Calculated properties

Calculations on an O atom (of a hydroxyl; neighbours Zn at 2.01 Å (which has 4 O), Zn at 2.02 Å (5 O), In at 2.17 Å (6 O); H at 1.002 Å; 1.0 Å from the defect) at an O vacancy holding two H (charge +2; as one H on metal and a hydroxyl; the missing O was bonded to 1 In, 1 Ga and 1 Zn; nearest metals Ga at 1.8 Å, In at 2.4 Å, Zn at 2.5 Å, Zn at 3.0 Å and Ga at 3.6 Å) in amorphous InGaZnO4 with r²SCAN (remark: not checked against measurements; a learned potential made the glass; without the cell's charged background, about 0.2 eV higher per unit of positive charge; with the core hole its sign may differ) yield an initial-state contribution to the O 1s binding energy shift from the average over O atoms in the defect-free film of 0.55 eV and an initial-state ΔBE(O 1s) vs. the same atom without the defect of 1.01 eV.